{"compound": "a free-standing (001) film of 6 cation layers cut from monoclinic (P21/c) Hf0.5Zr0.5O2", "system": "Hf and Zr in alternate planes, 2×1 cell, bare, doped with 1 Mg for Hf and 1 O vacancy per 53 Å² cell, dopants in the second cation layer at the face with the lower vacuum level before doping", "method": "r2SCAN on r2SCAN+rVV10 geometries", "remark": "not checked against measurements", "solution energy (taking up rock-salt MgO and giving off monoclinic HfO2) [eV per Mg]": 0.889, "change on doping in the vacuum-level step (face with the higher vacuum level before doping minus face with the lower vacuum level before doping) [eV]": -0.49}